Simulation summary

Within detailed balance with unit sticking on RPBE//rev-vdW-DF2, HI adsorbed on the Al/Sc-terminated Al<sub>3</sub>Sc(111) surface (remark: the same calculation in rev-vdW-DF2 missed its lab check on binding energies) is found to have a log10 of the thermal desorption rate constant k<sub>des</sub> in s⁻¹ at 200 °C of 13.9, a log10 of the thermal desorption rate constant k<sub>des</sub> in s⁻¹ at 300 °C of 13.9 and a log10 of the thermal desorption rate constant k<sub>des</sub> in s⁻¹ at 400 °C of 14.0.
Within r2SCAN, Bi replacing Si (Bi<sub>Si</sub>) in sinoite (N<sub>2</sub>OSi<sub>2</sub>) (q = +1) is found to have a QTAIM charge of a single Si atom 3.3 Å away from the defect centre of 3.13 e and a QTAIM charge of a single N atom 3.6 Å away from the defect centre of -2.31 e.
Within a mean-field microkinetic model on RPBE//rev-vdW-DF2 (worse than guessing on published processes), TiBr4/(CH3)2NNH2 thermal ALD of TiN (TiBr4 dosed first) on N/Ti-terminated TiN(100) (doses: 10 Pa for 2 s then 100 Pa for 10 s, with 5 s purges) (remark: this model missed its lab check; the model lacks some of a nitride's states, so a lack of growth may be false; no growth of TiN; that may be false, as this functional puts deposition too far uphill) is found to have a net N growth per cycle at 100 °C of 0.00 atoms/nm², a net Ti growth per cycle at 100 °C of 0.00 atoms/nm², a net N growth per cycle at 200 °C of 0.00 atoms/nm², a net Ti growth per cycle at 200 °C of 0.00 atoms/nm², a net N growth per cycle at 300 °C of 0.00 atoms/nm² and a net Ti growth per cycle at 300 °C of 0.00 atoms/nm².
Within harmonic transition-state theory on optB88-vdW//rev-vdW-DF2, the reaction Mo((CH3)3CN)* → Mo* + (CH3)3CN* on Mo/Si-terminated tetragonal MoSi2(110) (remark: the same calculation in rev-vdW-DF2 missed its lab check on barriers; the saddle is mainly another motion than the bond's breaking) is found to have a log10 k<sub>fwd</sub> (s⁻¹) at 200 °C of 8.6, a log10 k<sub>fwd</sub> (s⁻¹) at 300 °C of 9.1, a log10 k<sub>fwd</sub> (s⁻¹) at 400 °C of 9.5 and a log10 of the site-normalized backward rate constant in s⁻¹ at unit coverages, 300 °C of 7.6.
the TiSi<sub>2</sub>(131) surface step CH<sub>2</sub>OH(ad) → HCHO(ad) + H(ad) (Strukturbericht C54, Si/Ti-terminated, cell edges a < b < c) was studied in rev-vdW-DF2 (remark: this method missed its lab check), where its E<sub>TS</sub> − E<sub>IS</sub>, with the adsorbed reactant as initial state equals 0.49 eV.
Within r2SCAN, a Ga atom (neighbours O at 1.88, 1.89, 2.08 and 2.22 Å; H at 1.54 Å; nearest metal Zn at 2.90 Å; 1.54 Å from the defect) at interstitial H (charge -1; as H on metal; nearest metals Ga at 1.5 Å, Zn at 2.3 Å, Ga at 2.5 Å, Ga at 2.9 Å and Zn at 3.0 Å) in amorphous InGaZnO<sub>4</sub> (a-InGaZnO<sub>4</sub>) (remark: not checked against measurements; a learned potential made the glass; the structure isn't a minimum in HSE06; usually not the lowest form at this charge; without the cell's charged background, about 0.2 eV higher per unit of positive charge; with the core hole its sign may differ) is found to have an initial-state Ga 1s core-level shift (CLS) from the mean Ga binding energy in the defect-free film of -0.04 eV and a Ga 1s binding energy shift in the initial-state approximation, relative to the same atom without the defect of -0.04 eV.
Within r²SCAN molecular dynamics, one impact of a neutral 50 eV Ar atom on Si(100)-(2×1), with one Br on each dimer atom (incident along the normal, aimed at a point 0.1 Å from the highest atom, which is Br, on a line that passes 0.10 Å from Br 2.1 Å above the top and 0.70 Å from Si at the top, slab at 0 K, depths below the host's highest atom, negative above it) (remark: one trajectory, not a mean) is found to have a substrate kinetic energy E<sub>k</sub> at 43.5 fs of 36.60 eV, a substrate kinetic energy E<sub>k</sub> at 83.9 fs of 23.49 eV and a substrate kinetic energy E<sub>k</sub> at 588.8 fs of 8.33 eV.
Sc on Al's site next to interstitial H in wurtzite AlN [P63mc] (charge -1, Cs symmetry, local vibrational mode: the highest of 3, mainly a stretch of Sc-H) was studied in r2SCAN, where its kinetic energy distribution (KED) fraction for the H atom in the defect equals 0.98 and its angle between the c axis and the displacement of the defect H atom equals 82 deg.
The reaction O-H* + MoO2Cl2 → O-MoO2Cl* + HCl at a full inhibitor layer of aniline (bound by aniline + OH* → C6H6N* + H2O; 2.3 per nm²) on hydroxylated monoclinic ZrO2(-111), with 4.5 bridging OH per nm² (1.33 nm² cell) was studied in rev-vdW-DF2//r²SCAN+rVV10 (remark: not checked against measurements; from a constrained structure, not a true saddle; the products lie above the transition state), where its ΔE<sub>TS</sub> (vs. separated reactants) equals -0.35 eV and its inhibitor-induced shift in transition-state energy (inhibited minus uninhibited surface, each at its best site) equals 1.37 eV.
Within harmonic transition-state theory on rev-vdW-DF2, the reaction CH2CHCHC* → CHCHCHC* + H* on Si-terminated ZrSi2(021) (axes c < a < b) (remark: this method missed its lab check on barriers) is found to have a log10 k<sub>fwd</sub> (s⁻¹) at 200 °C of 3.4, a log10 k<sub>fwd</sub> (s⁻¹) at 300 °C of 5.0, a log10 k<sub>fwd</sub> (s⁻¹) at 400 °C of 6.2 and a log10 of the site-normalized backward rate constant in s⁻¹ at unit coverages, 300 °C of 4.1.
Zn on Hf's site in HfZrO4 [Pc] (polar orthorhombic phase, Hf and Zr in alternate (001) planes, charge -2, atom: O with 2 Zr at 2.07 to 2.20 Å, 1 Hf at 2.13 Å and 1 Zn at 2.42 Å, 2.4 Å from the defect) was studied in HSE06 ΔSCF on r²SCAN geometries (remark: such values missed their lab check), where its oxygen 1s core-electron binding energy minus its value at the same site in the defect-free lattice equals -0.91 eV and its O 1s core-level binding energy shift relative to the average over O sites in the perfect crystal equals -0.66 eV.
the reaction Rh(acac)(cod)* → Rh(CH3C(O)CHC(CH2)O)(cod)* + H* on Rh(111) precovered with 2.5 CH3 per nm² (1.57 nm² cell, acac: acetylacetonate, cod: 1,5-cyclooctadiene) was studied in harmonic transition-state theory on r²SCAN+rVV10//rev-vdW-DF2 (remark: the same calculation in rev-vdW-DF2 missed its lab check on clean surfaces' barriers; the search may have missed a lower arrangement of the layer; any barrier to entering the layer is left out; the slab's lower magnetic state isn't used; may be too fast, as any rise to the separated fragments isn't counted), where its base-10 logarithm of the reaction probability per incident gas molecule at 300 °C, if not blocked by the layer equals 0.0.
Within r²SCAN-D4//ωB97X-D3(BJ), gaseous IrO (name: iridium monoxide) (remark: not checked against measurements; a ground state's spin is unsure) is found to have an IP_vert of 9.15 eV and a first adiabatic ionization energy of 9.14 eV.
Within HSE06 (partly with r²SCAN force constants) + T-matrix, K on Ga's site in zinc-blende GaAs [F-43m] (charge -2, K relaxed off the site) (remark: not checked against measurements; the defect's scattering is probably a little low; a weak resonance can come from the cell's size; from a small supercell, whose images affect the defect strongly; rough, as an atom is too loosely held to be harmonic) is found to have a frequency of resonant phonon scattering of 1.3 THz.
Within HSE06 on r²SCAN geometries, an O atom (bonded to 3 Ga and 1 Zn at 1.90 to 2.02 Å) in amorphous phase of In-Ga-Zn-O with 2:2:1 cation stoichiometry (undefected host, quenched structure no. 3) (remark: such values missed their lab check; a learned potential made the glass) is found to have a C_Q(¹⁷O) of 2.25 MHz.
The reaction SiH2Cl2(g) → SiH2Cl* + Cl* (dissociative adsorption; SiH2Cl goes to the Ge rest atom and Cl to the Ge adatom) at an adatom and the nearest rest atom (bare Ge and bare Ge) on unpassivated Ge(111)-2×2 surface with germanium adatoms (1.66 nm² supercell) was studied in r²SCAN+rVV10, where its R(Si-Ge) in the transition-state geometry, new bond equals 2.54 angstrom, its R(Cl-Ge) in the transition-state geometry, new bond equals 2.63 angstrom, its R(Si-Cl) in the transition-state geometry, bond broken equals 2.38 angstrom and its lower bound on the size of the imaginary frequency along the reaction coordinate at the TS equals 124 cm^-1.
A surface Ru atom (bonded to H and 9 Ru; level with the adsorbate-free surface's top heavy atom; one of 2 alike) beside intact adsorbed Mo(NMe2)4 on clean (0001) surface of ruthenium (surface coverage 0.99 nm⁻²) was studied in PBEsol ΔSCF on r²SCAN+rVV10 geometries (remark: its lab check passed, but had no case like this), where its Ru 3d5/2 core-level binding energy relative to E<sub>F</sub> (calibrated against one experimental peak) equals 279.69 eV and its E<sub>B</sub>(Ru 3d5/2) − E<sub>B</sub>(substrate Ru 3d5/2) equals -0.30 eV.
BH3 adsorbed on W(110) was studied in detailed balance with unit sticking on rev-vdW-DF2 (remark: this method missed its lab check on binding energies), where its log10 of the thermal desorption rate constant k<sub>des</sub> in s⁻¹ at 200 °C equals -16.4, its log10 of the thermal desorption rate constant k<sub>des</sub> in s⁻¹ at 300 °C equals -10.6 and its log10 of the thermal desorption rate constant k<sub>des</sub> in s⁻¹ at 400 °C equals -6.5.
a single interstitial Sr atom in a-Si<sub>3</sub>N<sub>4</sub> (charge state q = +2, lowest-energy site per supercell, averaged over supercells) was studied in r2SCAN (remark: a learned potential made the glass; the guest binds to a flaw of the glass in some cells), where its QTAIM charge of Sr equals 1.57 e and its total spin moment M<sub>tot</sub> equals 0 μB.
Within optB88-vdW//r²SCAN+rVV10, the reaction [C5H7O2]* + Mo(CO)6 → [C5H7O2]Mo(CO)5* + CO at a full inhibitor layer of acetylacetone (enol) (bound by Hacac → C5H7O2* + ½ H2; 3.3 per nm²) on bare Mo(110) (1.54 nm² cell) (remark: not checked against measurements) is found to have a ΔE, separated reactants → adsorbed products of 0.93 eV and a reaction energy including product desorption, relative to the separated reactants of 0.96 eV.
Ru migration by the vacancy mechanism in NbC [Fm-3m] (on C's site, paired with a vacancy of C) was studied in PBEsol on r²SCAN geometries (remark: not checked against measurements; the ideal crystal is unstable in this method; activation energies built on it missed their lab check), where its migration energy for three-dimensional diffusion equals 2.41 eV and its E<sub>saddle</sub>,max (solute hops) − E<sub>min</sub> (solute–vacancy pair) equals 1.24 eV.
The reaction HfCp(NMe2)3 → Hf(C5H5)(NMe2)2* + NMe2* (HfCp(NMe2)3 = (cyclopentadienyl)tris(dimethylamido)hafnium) at a full inhibitor layer of hexafluoroacetylacetone (enol) (bound by Hhfac → C5HO2F6* + ½ H2; 2.7 per nm²), less one molecule per cell, on bare copper(111) (surface cell area 1.48 nm²) was studied in r²SCAN+rVV10 (remark: not checked against measurements; an unconfirmed saddle; the inhibitors move aside, over an unknown barrier), where its ΔE<sub>TS</sub> (vs. separated reactants) equals 0.24 eV, its transition-state energy relative to the adsorbed state equals 1.49 eV and its inhibitor-induced shift in transition-state energy (inhibited minus uninhibited surface, each at its best site) equals 1.02 eV.
Within B2GP-PLYP-D3(BJ)//ωB97X-D3(BJ), the gas-phase dissociative ionization e⁻ + Ti(NMe2)(OH)2 → Ti(NMe2)(OH)⁺ + OH + 2 e⁻ (remark: not checked against measurements) is found to have a 0 K thermochemical limit for the reaction of 11.41 eV.
An O atom (bonded to 1 In and 3 Zn at 1.97 to 2.06 Å) in amorphous indium zinc oxide with an atomic In:Zn ratio of 2:1 (undefected host, quenched structure no. 1) was studied in r²SCAN with semicore states (remark: such values missed their lab check; a learned potential made the glass; the sign means little, as η is near 1), where its C_Q(¹⁷O) equals -0.86 MHz.
Al,Si-codoped t-Hf<sub>0.5</sub>Zr<sub>0.5</sub>O<sub>2</sub> (P42/nmc) with 6.25% Al and 3.12% Si on the cation sublattice and 1.56% of O sites vacant for charge compensation (fully relaxed Zr<sub>15</sub>Hf<sub>14</sub>Al<sub>2</sub>SiO<sub>63</sub> supercell, one special quasi-random structure) was studied in LDA (remark: the same calculation in r2SCAN+rVV10 missed its lab check; the tetragonal cell is distorted, and is tetragonal only on average), where its tr(ε^S)/3 (static, relative) equals 29.7, its lowest principal static dielectric constant at constant strain equals 19.5, its second-largest principal static permittivity at constant strain equals 33.7 and its largest principal static relative permittivity ε^S equals 35.9.
Within r2SCAN, a Si dangling bond (backed by three Si) near the interface of Al2O3 on Si(001) (0.6 Å into the Si from interface 2, the lower (001) face of Si against Al2O3) (remark: one site in one model; the same calculation in HSE06 failed its lab check) is found to have an effective electron correlation energy, U_eff, of the defect in charge state 0 of 0.74 eV.
Within LAK on r²SCAN geometries, an In atom (bonded to 6 O at 2.13 to 2.36 Å) in amorphous phase of In-Ga-Zn-O with 2:1:2 cation stoichiometry (undefected host, quenched structure no. 2) (remark: such values missed their lab check, which had only other elements; a learned potential made the glass) is found to have a ¹¹⁵In nuclear quadrupole coupling constant (C_Q) of 148 MHz.
the asymmetric 52.2° grain boundary (3 -4 0)/(2 -11 10) (Σ75) in fcc Au was studied in r²SCAN + Landauer transport (remark: this method missed its lab check; may depend on the cell's size; may not be converged), where its resistance–area product (RA) equals 0.242 fΩ m², its mean electron reflection probability for incidence from the (3 -4 0) grain equals 18.1 %, its mean electron reflection probability for incidence from the (2 -11 10) grain equals 17.6 % and its Landauer conductance per unit area equals 0.7386 ×10¹⁵ S/m².
Within HSE06 ΔSCF on r²SCAN+rVV10 geometries, an O atom (bonded to C and Si; one of 2 alike) of intact adsorbed Si(OEt)4 on (-111)-oriented monoclinic HfO<sub>2</sub> after surface hydroxylation (2.3 × 10¹⁴ terminal and 2.3 × 10¹⁴ bridging OH groups/cm²) (surface coverage 0.76 nm⁻²) (remark: not checked against measurements) is found to have an O 1s XPS chemical shift with respect to gaseous tetraethyl orthosilicate (O bonded to C and Si) of -1.22 eV.
The reaction O-H* + Ru(acac)3 → O-Ru(acac)2* + Hacac (Ru(acac)3 = tris(acetylacetonato)ruthenium) at a full inhibitor layer of bis(dimethylamino)dimethylsilane (bound by SiMe2(NMe2)2 + H* → SiC4H12N* + C2H7N; 2.1 per nm²) on amorphous SiO<sub>2</sub> film surface with an areal OH density of 4.1/nm² (surface cell area 1.45 nm²) was studied in rev-vdW-DF2//r²SCAN+rVV10 (remark: not checked against measurements; one patch of a glass that a learned potential made; the slab has a lower form), where its ΔE<sub>TS</sub> (vs. separated reactants) equals 2.57 eV, its ΔE, separated reactants → adsorbed products equals 1.94 eV and its reaction energy including product desorption, relative to the separated reactants equals 1.65 eV.
Within PBE0-D3(BJ)//ωB97X-D3(BJ), the gas-phase dissociative ionization e⁻ + InH(OMe) → InH + OCH3⁺ (rearranged) + 2 e⁻ (remark: not checked against measurements) is found to have a 0 K thermochemical limit for the reaction of 9.10 eV.
the reaction C<sub>3</sub>H<sub>4</sub>NS⁺(aq) ⇌ C<sub>3</sub>H<sub>3</sub>NS(aq) + H⁺(aq) (ligand, in any protonation state: thiazole) was studied in ωB97M-V/C-PCM//B3LYP-D4 with no outer waters and a literature proton hydration energy (remark: the same calculation in ωB97M-V/SMD missed its lab check), where its acid dissociation exponent at 25 °C equals -1.2.